Relaxed structures from a DFT study of these cases:
- tricarbonyl(trimethylenemethane)ruthenium adsorbed on a full inhibitor layer of 1-hexene (bound by BuCHCH2 → C6H11* + ½ H2; 4.4 per nm²) on bare Ru(0001)
- the reaction Ru(tmm)(CO)3 → Ru(tmm)(CO)2* + CO* (Ru(tmm)(CO)3 = tricarbonyl(trimethylenemethane)ruthenium) at a full inhibitor layer of 1-hexene (bound by BuCHCH2 → C6H11* + ½ H2; 4.4 per nm²) on bare Ru(0001)
- the reaction Ru(tmm)(CO)3 → C7H5O3Ru* + H* (by C-H scission; Ru(tmm)(CO)3 = tricarbonyl(trimethylenemethane)ruthenium) at a full inhibitor layer of 1-hexene (bound by BuCHCH2 → C6H11* + ½ H2; 4.4 per nm²) on bare Ru(0001)
- tricarbonyl(trimethylenemethane)ruthenium adsorbed on a full inhibitor layer of 1-hexene (bound by BuCHCH2 → C6H11* + ½ H2; 4.4 per nm²), less one molecule per cell, on bare Ru(0001)
- the reaction Ru(tmm)(CO)3 → C7H5O3Ru* + H* (by C-H scission; Ru(tmm)(CO)3 = tricarbonyl(trimethylenemethane)ruthenium) at a full inhibitor layer of 1-hexene (bound by BuCHCH2 → C6H11* + ½ H2; 4.4 per nm²), less one molecule per cell, on bare Ru(0001)
- the reaction Ru(tmm)(CO)3 → Ru(tmm)(CO)2* + CO* (Ru(tmm)(CO)3 = tricarbonyl(trimethylenemethane)ruthenium) at a full inhibitor layer of 1-hexene (bound by BuCHCH2 → C6H11* + ½ H2; 4.4 per nm²), less one molecule per cell, on bare Ru(0001)

They can include metastable forms and reference structures, such as a clean host or a free molecule. Learned potentials proposed many of the starting structures, and made any amorphous part.

A slab (C43H72O3Ru101), relaxed in r2SCAN+rVV10 with the first 50 atoms held:
219
Lattice="13.485 0 0 -6.7425 11.6784 0 0 0 27.5" pbc="T T F"
Ru 0 1.557 6
Ru 2.697 1.557 6
Ru 5.394 1.557 6
Ru 8.091 1.557 6
Ru 10.788 1.557 6
Ru -1.349 3.893 6
Ru 1.348 3.893 6
Ru 4.045 3.893 6
Ru 6.742 3.893 6
Ru 9.439 3.893 6
Ru -2.697 6.229 6
Ru 0 6.229 6
Ru 2.697 6.229 6
Ru 5.394 6.229 6
Ru 8.091 6.229 6
Ru -4.046 8.564 6
Ru -1.349 8.564 6
Ru 1.348 8.564 6
Ru 4.045 8.564 6
Ru 6.742 8.564 6
Ru -5.394 10.9 6
Ru -2.697 10.9 6
Ru 0 10.9 6
Ru 2.697 10.9 6
Ru 5.394 10.9 6
Ru 1.348 0.779 8.126
Ru 4.045 0.779 8.126
Ru 6.742 0.779 8.126
Ru 9.439 0.779 8.126
Ru 12.136 0.779 8.126
Ru 0 3.114 8.126
Ru 2.697 3.114 8.126
Ru 5.394 3.114 8.126
Ru 8.091 3.114 8.126
Ru 10.788 3.114 8.126
Ru -1.349 5.45 8.126
Ru 1.348 5.45 8.126
Ru 4.045 5.45 8.126
Ru 6.742 5.45 8.126
Ru 9.439 5.45 8.126
Ru -2.697 7.786 8.126
Ru 0 7.786 8.126
Ru 2.697 7.786 8.126
Ru 5.394 7.786 8.126
Ru 8.091 7.786 8.126
Ru -4.046 10.121 8.126
Ru -1.349 10.121 8.126
Ru 1.348 10.121 8.126
Ru 4.045 10.121 8.126
Ru 6.742 10.121 8.126
Ru 2.714 1.55 10.236
Ru 5.387 1.568 10.221
Ru 10.784 1.556 10.227
Ru -1.348 3.873 10.239
Ru 1.339 3.885 10.234
Ru 6.738 3.896 10.25
Ru 9.433 3.893 10.25
Ru -2.697 6.222 10.177
Ru 0.014 6.231 10.236
Ru 2.702 6.229 10.193
Ru -5.382 10.911 10.236
Ru -2.705 10.903 10.238
Ru 2.701 10.903 10.226
Ru -0.003 1.548 10.26
Ru 8.079 1.561 10.253
Ru 4.051 3.91 10.262
Ru 5.38 6.232 10.25
Ru 8.113 6.241 10.257
Ru 4.065 8.546 10.257
Ru -4.032 8.57 10.266
Ru -1.358 8.563 10.253
Ru 1.36 8.572 10.261
Ru 6.726 8.56 10.276
Ru -0.004 10.922 10.253
Ru 5.384 10.902 10.256
Ru 1.322 0.747 12.328
Ru 6.73 0.785 12.315
Ru -0.006 3.138 12.276
Ru 2.629 3.111 12.303
Ru 10.796 3.111 12.277
Ru 8.08 3.178 12.323
Ru -1.338 5.404 12.252
Ru 6.782 5.438 12.279
Ru 1.288 5.456 12.34
Ru -0.008 7.778 12.27
Ru 8.06 7.791 12.299
Ru -1.362 10.103 12.284
Ru 1.31 10.141 12.35
Ru 4.024 10.117 12.309
Ru 6.734 10.14 12.293
Ru 4.003 0.726 12.363
Ru 9.431 0.822 12.366
Ru 12.146 0.83 12.386
Ru 9.433 5.441 12.385
Ru 4.037 5.476 12.38
Ru -2.646 7.809 12.44
Ru 2.661 7.875 12.437
Ru -4.037 10.055 12.412
Ru 5.385 3.137 12.486
Ru 5.422 7.741 12.48
C -2.582 6.228 13.733
C 0.132 0.163 13.845
C 5.362 1.543 13.771
C 2.596 9.333 13.845
C 4.096 4.03 13.899
C 2.275 6.518 13.891
H -1.575 5.652 14.014
C -2.978 9.076 13.973
H 6.407 1.091 14.106
C 9.261 1.476 14.096
H 3.547 9.917 14.169
H 6.79 10.742 14.166
H 0.226 7.062 14.349
H 8.566 8.21 14.294
O 3.049 3.543 14.393
H 3.106 6.08 14.443
C 0.972 6.233 14.372
C -4.32 9.144 14.432
Ru 5.821 4.837 14.573
C 9.897 5.758 14.592
H -2.195 9.567 14.569
C 1.5 9.683 14.642
C 12.812 0.962 14.668
C 4.375 1.087 14.654
C 5.268 7.854 14.738
H 3.488 1.695 14.767
H -0.407 2.019 14.756
H 0.712 8.942 14.764
H 4.242 8.155 14.915
H 5.942 8.694 14.924
H 9.209 6.504 14.952
H 10.774 3.871 15.092
O 9.145 1.82 15.203
H 7.693 6.947 15.308
H 1.384 4.411 15.37
H -0.315 4.83 15.365
C 10.058 4.591 15.516
C 0.693 5.248 15.484
H 9.103 4.069 15.591
C 5.618 6.737 15.641
H 0.817 11.483 15.58
C 6.387 3.537 15.724
C -4.748 9.859 15.689
H 7.648 9.952 15.706
C 1.554 10.696 15.744
H -4.363 10.879 15.663
H 5.123 11.025 15.692
H 2.528 11.187 15.735
C 6.958 6.349 15.815
H -2.366 10.936 15.823
C 4.692 0.296 15.892
C 12.075 0.413 15.851
H 11.113 0.915 15.98
H 5.773 0.277 16.053
H 3.628 5.956 16.104
C 4.694 5.812 16.215
H -2.777 7.798 16.404
O 6.667 2.701 16.477
H 7.283 5.845 16.718
H -2.021 5.565 16.826
H 2.504 8.294 16.757
C 10.514 5.025 16.912
C 0.822 5.802 16.904
H -2.193 9.367 16.9
H 0.416 0.216 17.005
H 2.923 0.804 17.017
H 1.776 6.324 17.021
C -4.351 9.149 17.004
C 12.889 0.617 17.139
C 4.009 0.944 17.1
H 4.173 2.027 17.064
H 4.98 5.319 17.138
H 0.04 6.55 17.096
C -2.933 8.597 17.134
H 0.374 9.525 17.135
C 1.334 10.059 17.116
H 8.433 8.325 17.184
H -0.475 1.692 17.302
H 9.79 5.747 17.308
H 3.414 9.646 17.383
H 8.844 2.755 17.509
H 11.307 3.103 17.463
C 2.465 9.111 17.487
H 5.629 9.62 17.529
H 1.575 3.982 17.745
H -0.171 4.086 17.718
H -4.523 9.866 17.817
C 10.666 3.875 17.906
C 0.735 4.666 17.919
H 1.26 10.856 17.865
H 11.146 0.108 18.295
C 9.349 3.246 18.339
C 4.499 0.409 18.437
H -2.318 10.995 18.447
C 5.489 11.638 18.354
H 5.563 0.645 18.545
C -2.667 8.081 18.543
C 5.816 10.152 18.467
H -1.676 7.629 18.623
H 8.67 4.002 18.745
H 6.87 10.011 18.714
H -2.286 4.248 18.788
H -3.401 7.327 18.837
C 2.339 8.553 18.894
H 1.384 8.038 19.027
H 9.512 2.498 19.118
H 3.136 7.841 19.119
H 5.224 9.665 19.244
H 12.557 0.466 19.268
H -2.724 8.892 19.274
C 0.733 5.126 19.368
H 2.653 0.734 19.525
C 3.714 0.987 19.607
H 3.789 2.078 19.625
H 1.654 5.659 19.616
H -0.103 5.803 19.565
H 2.386 9.355 19.637
H 0.642 4.28 20.053
H 4.075 0.611 20.565

A slab (C36H66Ru100), relaxed in r2SCAN+rVV10 with the first 50 atoms held:
202
Lattice="13.485 0 0 -6.7425 11.6784 0 0 0 27.5" pbc="T T F"
Ru 0 1.557 6
Ru 2.697 1.557 6
Ru 5.394 1.557 6
Ru 8.091 1.557 6
Ru 10.788 1.557 6
Ru -1.349 3.893 6
Ru 1.348 3.893 6
Ru 4.045 3.893 6
Ru 6.742 3.893 6
Ru 9.439 3.893 6
Ru -2.697 6.229 6
Ru 0 6.229 6
Ru 2.697 6.229 6
Ru 5.394 6.229 6
Ru 8.091 6.229 6
Ru -4.046 8.564 6
Ru -1.349 8.564 6
Ru 1.348 8.564 6
Ru 4.045 8.564 6
Ru 6.742 8.564 6
Ru -5.394 10.9 6
Ru -2.697 10.9 6
Ru 0 10.9 6
Ru 2.697 10.9 6
Ru 5.394 10.9 6
Ru 1.348 0.779 8.126
Ru 4.045 0.779 8.126
Ru 6.742 0.779 8.126
Ru 9.439 0.779 8.126
Ru 12.136 0.779 8.126
Ru 0 3.114 8.126
Ru 2.697 3.114 8.126
Ru 5.394 3.114 8.126
Ru 8.091 3.114 8.126
Ru 10.788 3.114 8.126
Ru -1.349 5.45 8.126
Ru 1.348 5.45 8.126
Ru 4.045 5.45 8.126
Ru 6.742 5.45 8.126
Ru 9.439 5.45 8.126
Ru -2.697 7.786 8.126
Ru 0 7.786 8.126
Ru 2.697 7.786 8.126
Ru 5.394 7.786 8.126
Ru 8.091 7.786 8.126
Ru -4.046 10.121 8.126
Ru -1.349 10.121 8.126
Ru 1.348 10.121 8.126
Ru 4.045 10.121 8.126
Ru 6.742 10.121 8.126
Ru 2.714 1.544 10.223
Ru 5.395 1.574 10.231
Ru -1.344 3.881 10.243
Ru 1.343 3.887 10.246
Ru 6.745 3.901 10.225
Ru -2.694 6.225 10.188
Ru 2.698 6.221 10.191
Ru -1.357 8.563 10.248
Ru -5.388 10.906 10.229
Ru 2.701 10.911 10.228
Ru -0.004 1.548 10.264
Ru 8.083 1.544 10.27
Ru 10.772 1.552 10.251
Ru 4.052 3.897 10.258
Ru 9.439 3.899 10.251
Ru 0.018 6.228 10.259
Ru 5.39 6.226 10.262
Ru 8.099 6.229 10.275
Ru 4.042 8.548 10.251
Ru -4.024 8.566 10.266
Ru 1.364 8.561 10.259
Ru 6.732 8.574 10.259
Ru -2.708 10.899 10.252
Ru -0.011 10.915 10.271
Ru 5.393 10.904 10.258
Ru 1.325 0.757 12.346
Ru 6.744 0.781 12.34
Ru 9.425 0.819 12.3
Ru 0.024 3.13 12.287
Ru 2.641 3.075 12.273
Ru 8.119 3.118 12.289
Ru 10.762 3.072 12.286
Ru -1.333 5.404 12.305
Ru 4.062 5.436 12.344
Ru 6.715 5.433 12.306
Ru -0.017 7.79 12.277
Ru 5.441 7.765 12.296
Ru 8.04 7.802 12.311
Ru -1.362 10.097 12.289
Ru 4.031 10.108 12.32
Ru 6.714 10.123 12.306
Ru 4.003 0.777 12.372
Ru 12.122 0.824 12.386
Ru 5.417 3.184 12.358
Ru 1.327 5.438 12.367
Ru 9.407 5.415 12.362
Ru -4.049 10.043 12.434
Ru 1.328 10.126 12.369
Ru -2.63 7.792 12.487
Ru 2.713 7.84 12.469
C 5.343 1.732 13.76
C -2.678 6.176 13.761
C 2.639 6.286 13.796
C 0.113 0.198 13.852
C 2.614 9.286 13.874
C -3.151 8.993 14.032
H -1.643 5.645 14.076
H 6.273 1.187 14.187
H 3.588 5.733 14.189
H 8.456 7.914 14.164
H 3.56 9.846 14.225
H 6.764 10.802 14.213
C -4.542 8.938 14.327
C 4.158 1.471 14.501
C 9.757 5.605 14.536
C 1.455 5.946 14.511
C 12.727 1.047 14.575
H 3.451 2.305 14.57
C 1.454 9.698 14.573
H -0.455 2.095 14.669
H 0.763 6.772 14.699
H 0.689 8.936 14.749
H -2.465 9.465 14.739
H 8.993 6.269 14.933
H 10.749 3.742 14.952
H 9.03 3.764 15.315
H 2.096 4.088 15.37
H 0.364 4.373 15.443
C 9.943 4.366 15.373
H -3.179 11.314 15.435
C 1.342 4.865 15.549
H 7.231 9.434 15.513
H 0.59 11.431 15.488
H 2.344 11.418 15.469
C -5.164 9.456 15.608
C 1.462 10.782 15.616
H 4.947 11.175 15.622
C 4.085 0.556 15.7
C 11.946 0.554 15.759
H -4.885 10.501 15.766
H 11.001 1.102 15.854
H 5.098 0.256 16
H -2.849 7.774 16.409
H 2.355 1.513 16.523
H 2.56 8.402 16.603
H 8.245 7.617 16.744
C 10.246 4.714 16.832
C -4.791 8.614 16.839
H 0.257 0.248 16.907
C 3.359 1.228 16.864
H 8.865 2.174 16.883
H -2.313 5.301 16.874
C 12.774 0.748 17.037
C 1.463 5.414 16.973
H -2.795 9.425 16.989
C 1.445 10.193 17.032
H -0.48 1.814 17.136
H 3.871 2.165 17.119
H 2.481 5.791 17.134
H 0.797 6.281 17.082
C -3.299 8.463 17.131
H 3.544 9.758 17.106
H 9.449 5.372 17.201
H 0.494 9.664 17.186
C 2.6 9.239 17.308
H 11.194 2.875 17.414
H 8.207 9.074 17.706
C 9.091 2.665 17.833
C 10.363 3.502 17.752
H 5.694 9.805 17.806
H 1.462 11.014 17.759
H 1.743 3.487 17.871
H 0.082 4.046 17.877
H -4.046 11.117 17.854
C 1.119 4.372 18.028
C 3.24 0.355 18.107
H 8.231 3.287 18.096
H 11.005 0.237 18.164
C 12.092 0.216 18.303
H 4.24 0.036 18.425
H 9.182 1.885 18.591
C -3.044 7.974 18.55
H -3.57 7.037 18.748
H -1.981 7.802 18.73
C 2.595 8.71 18.734
C 5.805 10.484 18.656
H 10.633 3.849 18.755
H 3.43 8.03 18.915
H 1.672 8.162 18.943
H 6.862 10.488 18.937
H 1.513 1.338 18.975
H 12.3 0.881 19.148
C 2.53 1.056 19.259
H -3.393 8.708 19.282
H 3.055 1.969 19.55
C 1.294 4.879 19.452
H 2.665 9.526 19.459
H 5.238 10.067 19.49
H 2.324 5.195 19.632
H 0.647 5.739 19.645
H 2.465 0.414 20.14
H 1.049 4.107 20.185

A slab (C43H72O3Ru101), relaxed in r2SCAN+rVV10 with the first 50 atoms held:
219
Lattice="13.485 0 0 -6.7425 11.6784 0 0 0 27.5" pbc="T T F"
Ru 0 1.557 6
Ru 2.697 1.557 6
Ru 5.394 1.557 6
Ru 8.091 1.557 6
Ru 10.788 1.557 6
Ru -1.349 3.893 6
Ru 1.348 3.893 6
Ru 4.045 3.893 6
Ru 6.742 3.893 6
Ru 9.439 3.893 6
Ru -2.697 6.229 6
Ru 0 6.229 6
Ru 2.697 6.229 6
Ru 5.394 6.229 6
Ru 8.091 6.229 6
Ru -4.046 8.564 6
Ru -1.349 8.564 6
Ru 1.348 8.564 6
Ru 4.045 8.564 6
Ru 6.742 8.564 6
Ru -5.394 10.9 6
Ru -2.697 10.9 6
Ru 0 10.9 6
Ru 2.697 10.9 6
Ru 5.394 10.9 6
Ru 1.348 0.779 8.126
Ru 4.045 0.779 8.126
Ru 6.742 0.779 8.126
Ru 9.439 0.779 8.126
Ru 12.136 0.779 8.126
Ru 0 3.114 8.126
Ru 2.697 3.114 8.126
Ru 5.394 3.114 8.126
Ru 8.091 3.114 8.126
Ru 10.788 3.114 8.126
Ru -1.349 5.45 8.126
Ru 1.348 5.45 8.126
Ru 4.045 5.45 8.126
Ru 6.742 5.45 8.126
Ru 9.439 5.45 8.126
Ru -2.697 7.786 8.126
Ru 0 7.786 8.126
Ru 2.697 7.786 8.126
Ru 5.394 7.786 8.126
Ru 8.091 7.786 8.126
Ru -4.046 10.121 8.126
Ru -1.349 10.121 8.126
Ru 1.348 10.121 8.126
Ru 4.045 10.121 8.126
Ru 6.742 10.121 8.126
Ru 2.711 1.554 10.205
Ru 5.383 1.556 10.228
Ru 10.776 1.554 10.246
Ru -1.349 3.879 10.236
Ru 1.334 3.892 10.241
Ru 6.744 3.886 10.249
Ru -2.702 6.223 10.185
Ru 0.013 6.241 10.249
Ru 2.709 6.232 10.195
Ru -1.352 8.55 10.247
Ru 4.026 8.564 10.236
Ru -5.389 10.912 10.241
Ru -2.704 10.915 10.234
Ru 0.003 10.908 10.247
Ru 2.697 10.908 10.23
Ru -0.002 1.548 10.261
Ru 8.088 1.55 10.266
Ru 4.055 3.898 10.268
Ru 9.431 3.9 10.257
Ru 5.38 6.234 10.253
Ru 8.118 6.238 10.279
Ru -4.039 8.548 10.257
Ru 1.37 8.549 10.272
Ru 6.744 8.572 10.269
Ru 5.393 10.895 10.26
Ru 6.758 0.784 12.311
Ru 9.439 0.807 12.293
Ru 0.002 3.133 12.276
Ru 2.653 3.088 12.264
Ru 8.123 3.115 12.299
Ru 10.758 3.079 12.286
Ru -1.324 5.418 12.286
Ru 1.323 5.429 12.34
Ru 4.028 5.429 12.316
Ru 6.747 5.449 12.316
Ru 0.006 7.777 12.288
Ru -1.343 10.093 12.286
Ru 4.011 10.145 12.315
Ru 6.745 10.156 12.308
Ru 1.346 0.769 12.354
Ru 3.989 0.785 12.368
Ru 12.129 0.805 12.381
Ru 5.405 3.137 12.358
Ru 9.453 5.424 12.384
Ru 5.474 7.724 12.375
Ru 8.02 7.786 12.36
Ru -4.028 10.114 12.371
Ru 1.331 10.118 12.37
Ru -2.669 7.839 12.462
Ru 2.694 7.813 12.607
H 4.243 7.883 13.529
C 5.282 1.528 13.747
C -2.612 6.26 13.731
C 2.611 6.158 13.825
C 0.118 0.251 13.885
C 6.613 7.034 13.947
C -2.726 9.293 13.867
C 2.559 9.351 13.926
H -1.561 5.739 14.039
H 6.228 0.878 14.066
H 3.637 5.653 14.135
H 6.732 5.885 14.147
H -1.751 9.85 14.168
H 3.512 9.91 14.24
H 6.869 10.881 14.295
C 12.686 1.11 14.545
C 5.254 2.711 14.54
C 1.523 5.565 14.528
H -0.513 2.165 14.614
H 2.249 3.548 14.607
C 9.861 5.744 14.568
C -3.824 9.765 14.615
C 1.413 9.831 14.603
H -4.617 9.049 14.823
H 4.284 3.067 14.877
H 0.77 6.239 14.936
H 9.123 6.463 14.9
H 0.651 9.096 14.862
H 5.577 9.368 14.895
H 8.847 0.13 14.99
H 7.348 2.785 14.966
H 10.771 3.865 15.059
H 0.631 3.77 15.227
C 1.628 4.23 15.221
C 6.854 7.656 15.227
H -2.832 11.491 15.38
C 6.397 3.05 15.457
C 10.141 4.631 15.537
C 1.48 11.05 15.484
H 4.713 11.334 15.543
H 6.422 4.134 15.622
C 6.234 8.898 15.617
C -3.706 10.873 15.622
H -4.572 11.54 15.559
H 0.48 11.489 15.566
C 11.822 0.674 15.7
H 10.937 1.321 15.763
H 9.208 4.129 15.817
H 6.806 9.58 16.241
H 7.805 5.989 16.292
C 7.476 7.019 16.375
H -1.69 5.631 16.485
C 2.174 4.218 16.648
H -2.714 8.402 16.56
H 6.215 1.26 16.655
H 3.172 2.31 16.668
H 3.141 4.73 16.674
O 2.317 7.512 16.746
C 3.464 7.484 16.688
H 1.445 2.209 16.844
C 6.307 2.342 16.811
C -2.642 5.171 16.787
Ru 5.378 7.284 16.84
H -1.548 9.686 16.771
H 2.94 10.181 16.814
H 0.007 0.103 16.941
C 2.021 10.774 16.891
C 12.61 0.754 17.011
H 8.119 7.642 16.992
C -3.581 10.312 17.046
H -0.48 1.77 17.122
H 8.419 2.258 17.171
C 2.317 2.786 17.162
H -3.242 5.982 17.22
C -2.476 9.271 17.183
H 9.057 0.048 17.343
H 5.396 2.653 17.33
H 1.504 4.791 17.3
H -1.838 3.277 17.381
H 0.671 9.157 17.362
H -4.538 9.871 17.355
C 7.523 2.634 17.681
H -3.393 11.145 17.734
H 7.651 3.72 17.759
C 11.107 4.109 17.844
C 5.249 5.646 17.81
C 1.037 10.079 17.821
H 0.159 10.724 17.953
H 10.153 3.696 18.189
H 4.677 11.065 18.17
C 11.815 0.402 18.26
H 10.945 1.066 18.332
C 5.626 8.281 18.395
O 5.265 4.767 18.552
C -2.249 8.824 18.619
C 2.464 2.692 18.674
H -0.611 5.021 18.706
H -1.462 8.069 18.683
H 7.292 0.951 19.028
H 2.546 1.653 19.001
H 3.348 3.226 19.025
C -1.586 4.645 19.027
H -3.16 8.393 19.043
C 7.422 2.034 19.075
H 2.515 9.098 19.064
H 1.594 3.127 19.173
C 1.658 9.767 19.175
H -1.957 9.665 19.254
O 5.785 8.875 19.366
C 12.662 0.521 19.519
H -2.113 5.472 19.509
H 6.784 11.534 19.471
H -0.449 1.541 19.641
H 6.567 2.45 19.613
H 8.319 2.235 19.665
H 2.015 10.678 19.663
H -1.415 3.874 19.781
H 0.944 9.284 19.845
H 12.093 0.259 20.413

A slab (C43H72O3Ru101), relaxed in r2SCAN+rVV10 with the first 50 atoms held:
219
Lattice="13.485 0 0 -6.7425 11.6784 0 0 0 27.5" pbc="T T F"
Ru 0 1.557 6
Ru 2.697 1.557 6
Ru 5.394 1.557 6
Ru 8.091 1.557 6
Ru 10.788 1.557 6
Ru -1.349 3.893 6
Ru 1.348 3.893 6
Ru 4.045 3.893 6
Ru 6.742 3.893 6
Ru 9.439 3.893 6
Ru -2.697 6.229 6
Ru 0 6.229 6
Ru 2.697 6.229 6
Ru 5.394 6.229 6
Ru 8.091 6.229 6
Ru -4.046 8.564 6
Ru -1.349 8.564 6
Ru 1.348 8.564 6
Ru 4.045 8.564 6
Ru 6.742 8.564 6
Ru -5.394 10.9 6
Ru -2.697 10.9 6
Ru 0 10.9 6
Ru 2.697 10.9 6
Ru 5.394 10.9 6
Ru 1.348 0.779 8.126
Ru 4.045 0.779 8.126
Ru 6.742 0.779 8.126
Ru 9.439 0.779 8.126
Ru 12.136 0.779 8.126
Ru 0 3.114 8.126
Ru 2.697 3.114 8.126
Ru 5.394 3.114 8.126
Ru 8.091 3.114 8.126
Ru 10.788 3.114 8.126
Ru -1.349 5.45 8.126
Ru 1.348 5.45 8.126
Ru 4.045 5.45 8.126
Ru 6.742 5.45 8.126
Ru 9.439 5.45 8.126
Ru -2.697 7.786 8.126
Ru 0 7.786 8.126
Ru 2.697 7.786 8.126
Ru 5.394 7.786 8.126
Ru 8.091 7.786 8.126
Ru -4.046 10.121 8.126
Ru -1.349 10.121 8.126
Ru 1.348 10.121 8.126
Ru 4.045 10.121 8.126
Ru 6.742 10.121 8.126
Ru 2.714 1.556 10.202
Ru 5.382 1.558 10.227
Ru -1.347 3.879 10.237
Ru 1.337 3.89 10.239
Ru -2.701 6.222 10.184
Ru 0.013 6.239 10.249
Ru 2.709 6.232 10.193
Ru 5.38 6.237 10.243
Ru -1.354 8.55 10.247
Ru 4.028 8.562 10.238
Ru -5.388 10.91 10.234
Ru -2.703 10.915 10.233
Ru 0.003 10.91 10.244
Ru 2.697 10.912 10.22
Ru -0.001 1.546 10.262
Ru 8.088 1.552 10.265
Ru 10.778 1.552 10.251
Ru 4.058 3.902 10.27
Ru 6.743 3.887 10.251
Ru 9.432 3.9 10.258
Ru 8.117 6.236 10.281
Ru -4.042 8.547 10.263
Ru 1.364 8.554 10.264
Ru 6.741 8.572 10.289
Ru 5.394 10.9 10.261
Ru 6.76 0.785 12.305
Ru 9.436 0.812 12.296
Ru 0.01 3.136 12.278
Ru 2.659 3.091 12.262
Ru 8.127 3.114 12.3
Ru 10.762 3.078 12.287
Ru -1.321 5.417 12.286
Ru 1.331 5.436 12.332
Ru 4.029 5.444 12.322
Ru 6.738 5.457 12.317
Ru 0.01 7.781 12.285
Ru -1.342 10.094 12.284
Ru 4.001 10.143 12.335
Ru 6.769 10.161 12.333
Ru 1.353 0.781 12.354
Ru 3.988 0.783 12.366
Ru 12.137 0.82 12.393
Ru 5.404 3.136 12.363
Ru 9.455 5.425 12.385
Ru 5.463 7.724 12.387
Ru 8.04 7.768 12.361
Ru -4.023 10.118 12.374
Ru 1.333 10.111 12.361
Ru -2.673 7.839 12.467
Ru 2.681 7.82 12.526
H 5.389 9.314 13.234
C 5.29 1.512 13.739
C -2.605 6.257 13.731
C 2.637 6.22 13.798
C 0.146 0.277 13.894
C -2.721 9.29 13.87
C 2.572 9.3 13.899
H -1.543 5.748 14.033
C 6.549 7.004 13.977
H 6.24 0.859 14.053
H 3.657 5.701 14.125
H 6.664 5.85 14.148
H -1.746 9.843 14.174
H 3.515 9.9 14.205
H 6.928 10.903 14.301
C 5.266 2.683 14.547
C 1.535 5.664 14.512
C 12.694 1.107 14.564
C 9.882 5.714 14.569
C -3.819 9.758 14.619
C 1.431 9.779 14.585
H -0.528 2.166 14.651
H 2.427 3.753 14.792
H -4.615 9.043 14.82
H 8.844 0.088 14.949
H 7.368 2.785 14.938
H 4.298 3.026 14.904
H 0.785 6.36 14.888
H 9.135 6.415 14.922
H 0.672 9.041 14.85
H 0.696 3.775 15.012
H 10.893 3.884 15.018
H 5.678 9.393 15.109
C 1.608 4.345 15.235
C 6.867 7.574 15.262
C 1.474 11.012 15.448
H -2.812 11.464 15.405
C 6.42 3.016 15.451
C 10.191 4.58 15.505
H 4.709 11.301 15.492
H 0.468 11.441 15.49
H 6.424 4.095 15.643
C -3.692 10.853 15.64
H -4.552 11.529 15.589
C 11.849 0.619 15.711
H 9.287 4.001 15.719
H 10.982 1.28 15.84
C 6.317 8.814 15.757
H 7.738 5.795 16.203
C 7.445 6.825 16.366
H 6.929 9.392 16.443
H 6.371 1.193 16.611
H -1.831 5.746 16.579
H -2.78 8.327 16.561
C 3.463 7.522 16.664
O 2.324 7.649 16.729
H -1.564 9.571 16.734
H 1.472 2.25 16.79
C 6.368 2.274 16.789
C 1.77 4.378 16.754
C -2.686 5.097 16.813
Ru 5.347 7.15 16.81
H 2.906 10.206 16.843
H -6.667 11.641 16.845
C 1.981 10.79 16.875
C 12.666 0.578 17.008
H 3.135 2.739 16.988
H 2.55 5.085 17.042
H 8.1 7.376 17.037
C -3.568 10.269 17.056
H -0.449 1.584 17.229
H 8.468 2.315 17.211
H 0.841 4.743 17.209
C -2.495 9.192 17.171
H 8.999 0.085 17.296
H 5.425 2.495 17.295
C 2.11 2.989 17.287
H -1.443 3.41 17.252
H 10.067 5.736 17.324
H 0.616 9.194 17.374
H -4.534 9.85 17.369
C 5.036 5.451 17.63
C 7.539 2.65 17.689
C -2.235 3.984 17.748
H 7.608 3.743 17.751
C 0.982 10.125 17.812
H -3.351 11.088 17.753
H 10.422 3.284 17.907
H 0.105 10.776 17.917
H 4.812 10.715 18.011
C 11.904 0.054 18.216
O 4.901 4.533 18.31
H 11.004 0.662 18.368
C 5.634 7.976 18.454
C -2.249 8.748 18.605
H -1.495 7.96 18.657
C 1.965 2.872 18.795
H -0.883 5.173 18.96
H 7.345 0.979 19.058
H 2.226 1.872 19.148
C 7.431 2.067 19.09
H 0.935 3.075 19.101
C -1.738 4.504 19.089
H -3.167 8.361 19.057
H 2.434 9.157 19.092
H -1.905 9.582 19.222
C 1.589 9.843 19.179
H 2.61 3.588 19.309
H 6.92 11.153 19.345
C 12.753 0.067 19.479
O 5.817 8.468 19.475
H 6.546 2.455 19.6
H -2.522 5.068 19.601
H 1.961 10.762 19.642
H -0.428 1.084 19.735
H 8.304 2.316 19.697
H -1.428 3.69 19.747
H 0.863 9.396 19.86
H 5.47 11.327 20.33
